Computed values

| formula | space group | case | functional | result |
|---|---|---|---|---|
| AuPdV2S4 | P312 | +0.5% uniaxial strain along [0001] | r2SCAN | a-axis lattice constant 5.477 angstrom; cell parameter along the c axis 15.13 angstrom; density 6.763 g/cm³; average nearest-neighbour interatomic distance 2.324 angstrom; minimum first-shell distance around V 2.328 angstrom; maximum first-shell V–neighbour separation r_max 2.342 angstrom |
| SnHgCa2 | Fm-3m | - | r2SCAN | a-axis lattice constant 7.651 angstrom; density 5.925 g/cm³; average nearest-neighbour interatomic distance 3.313 angstrom |